r2SCAN+D3(BJ) predicts that a neutral vacant sulfur site (site 5 of 8) in hafnium zirconium titanium sulfide Hf2ZrTiS8 (P3m1) (supercell size: 36 atoms) has an average nearest-neighbor outward relaxation at the defect site of 0.297 angstrom and a largest host-atom relaxation distance of 0.320 angstrom.
PET-MAD-S 1.6 (machine-learned potential) gives WRh5 (Amm2) a lowest zone-centre optic mode frequency (negative when imaginary) of 88.18 cm-1.
DFT (LDA) predicts that the (0001) surface plane of magnesium chromium oxide MgCrO3 (R-3) (9.1 Å thick) has a computed E_gap of 0.00 eV.
r2SCAN+SOC gives the (100) surface of BaBiS2F (P4/nmm) (8.4 Å film) a surface energy γ of 0.34 J m-2.
DFT-r2SCAN predicts that the (10-10) surface of Mg2PdGa3 (P63/mmc) (4.5 Å film) (remark: doubtful) has a near-Fermi-level density of states (DOS, window half-width ≈ 0.2 eV) of 0.452 states/eV per atom.
TM predicts that Sr3Ag2Ga7 (C2/m) has a near-Fermi-level density of states (DOS, window half-width ≈ 0.4 eV) of 0.388 states/eV per atom.
DFT-PBEsol predicts that intermetallic YScAuAg (P4mm) has a lowest zone-centre optic mode frequency (negative when imaginary) of 73.97 cm-1.
DFT-r2SCAN predicts that a neutral vacant zirconium site (7-fold site) in zirconium lead antimonide Zr5Pb3Sb (P6_3/mcm) (36 atoms per supercell, pure elements as reference) has an E_form of 1.79 eV.
DFT-PBEsol gives NaFeO6I (P312) a single-crystal elastic constant C44 of 14.86 GPa, a largest single-site spin moment (m_max) of 1.642 Bohr magnetons, a VRH Poisson's ratio of 0.281, a polycrystalline longitudinal sound velocity of 4.816 km/s, a transverse acoustic velocity vT in polycrystalline form of 2.657 km/s and an elastic Debye temperature θD of 379.8 K.
DFT-PBEsol predicts that a neutral vacant strontium site in strontium silver chromium selenide SrAgCrSe3 (P2_1/m) (supercell size: 24 atoms) (remark: doubtful: the moment doesn't fit the electron count, so bands are partly filled on this k-mesh) has a computed largest eigenvalue gap in the neighborhood of the Fermi level of 0.319 eV and a computed energy gap between occupied and unoccupied states of 0.000 eV.
DFT-r2SCAN predicts that tin at the bismuth position in a sheet of nickel bismuth fluoride NiBi2F8 (site fraction 1/6) (remark: not the ground state; doubtful) has an electron affinity of 5.59 eV.
DFT-HSE06 predicts that the (001) surface plane of lithium thallium mercury telluride LiTlHgTe2 (C2/m) (9.1 Å thick) has a surface energy γ of 0.10 J m-2.
HSEsol predicts that the (100) surface plane of iridium silicide Ir2Si (Pnma) (7.9 Å thick) (remark: doubtful: it includes the strain energy of another functional's geometry) has a surface energy γ of 2.96 J m-2.
DFT-r2SCAN gives intermetallic CaLa2Cu3 (P4/mmm) a volume of 23.6 Å^3/atom.
DFT-r2SCAN gives Al substituting for Ga in MgPd2Ga (P63/mmc) (1 in 8) a cell parameter a of 4.255 angstrom, a lattice parameter c of 8.439 angstrom, an average distance from the impurity site to the 6 nearest atoms of 2.545 angstrom and a relative change in volume per atom of -0.068 %.
DFT-PBEsol predicts that AlInBP3 (Imm2) has a cell parameter a of 3.652 angstrom, a b of 3.681 angstrom, a lattice parameter c of 16.61 angstrom, a calculated density of 3.653 g/cm^3, a mean nearest-neighbour (NN) spacing of 2.236 angstrom and a shortest interatomic distance of 2.097 angstrom.
DFT-r2SCAN predicts that Cd3Hg2STe4 (P1) has a volume of 33.1 Å^3/atom.
optB86b-vdW predicts that the (010) surface plane of hafnium chromium silicide HfCrSi (Pnma) (6.8 Å thick) has a near-Fermi-level density of states (DOS, window half-width ≈ 0.2 eV) of 0.709 states/eV per atom.
WC gives the neutral oxygen interstitial in MoTaCN (P-3m1) (supercell size: 32 atoms) a near-Fermi-level density of states (DOS, window half-width ≈ 0.4 eV) of 0.350 states/eV per atom.
r2SCAN+D3(BJ)-ATM gives the (11-20) surface plane of strontium uranium oxide SrUO4 (R-3m) (7.8 Å thick) a surface energy γ of 1.03 J m-2.
DFT-PBEsol gives an intermetallic AgCu2Zn3(110) slab (P4/mmm) (4.0 Å thick) a surface energy γ of 1.29 J m-2.
DFT-HSE06 gives the (110) surface of Heusler TiPd2Sn (Fm-3m) (6.8 Å film) a near-Fermi-level density of states (DOS, window half-width ≈ 0.2 eV) of 0.601 states/eV per atom.
DFT-r2SCAN predicts that copper at the cadmium position (site 3 of 3) in ordered Cd0.5Hg0.5Te (P3m1) (site fraction 1/9) has a cell parameter a of 4.598 angstrom, a lattice parameter c of 22.72 angstrom, an average distance from the impurity site to the 4 nearest atoms of 2.595 angstrom and a relative change in volume per atom of -2.078 %.
DFT-PBEsol gives intermetallic PdAu (Pmma) a near-Fermi-level density of states (DOS, window half-width ≈ 0.4 eV) of 0.927 states/eV per atom.